DFT results

V4CuTe8 (vanadium copper telluride) [F-43m, #216], (001)-oriented surface, 10.7 Å thick layer by HSE -> work function 5.24 eV
Sc6As2S [C2/m, #12], (110)-oriented surface, 10.6 Å thick layer by optPBE-vdW -> work function 3.59 eV
calcium subnitride, (11-20) film, thickness ≈ 7 Å, Sr substituted for the outermost Ca by rev-vdW-DF2 (remark: doubtful: the pseudopotential, basis or grid may have caused an error) -> work function 2.07 eV
intermetallic AuIn8Bi2, (100) film, thickness t ≈ 8 Å (ordered-cell indices), Ag substitution at the outermost In sites by GGA-PBEsol -> work function 4.10 eV
intermetallic Sr2Sn2Bi [Cmmm, #65], (110)-oriented surface, 13.1 Å thick layer by GGA-PBEsol -> work function 3.09 eV
In3AgAu2YCa2 [Amm2, #38], (010)-oriented surface, 6.8 Å thick layer by r²SCAN+SOC -> work function 3.05 eV
BiTeSe4 [P2/m, #10], sheet, 4 monolayers by optB86b-vdW -> work function 5.78 eV
intermetallic MoIr4Cu3Al4 [C2, #5], (100)-oriented surface, 4.1 Å thick layer by vdW-DF -> work function 4.44 eV
TiVGe [Pnma], (100) surface, 6.6 Å film by r²SCAN (remark: doubtful: the cells may be in different spin or electronic states, so their differences needn't come from the stated change) -> work function 3.02 eV
intermetallic Fe4PtNi, (110) film, thickness t ≈ 8 Å (ordered-cell indices), Co substitution at the outermost Fe sites by HSEsol -> work function 4.56 eV
Y2Ga2Se (yttrium gallium selenide) [R-3m, #166], (11-20)-oriented surface, 8.2 Å thick layer by LDA -> work function 3.94 eV
La3Co2Ni4 [C2/m], (010) surface, 4.0 Å film by r²SCAN -> work function 3.16 eV